Calculated properties

GeSSe (space group P2$_1$/c) was studied in r2SCAN+rVV10, where its bulk modulus equals 18 GPa.
Within DFT (r2SCAN), Rb2Zn3Sn2S8 (space group C2) is found to have a bulk modulus of 42 GPa.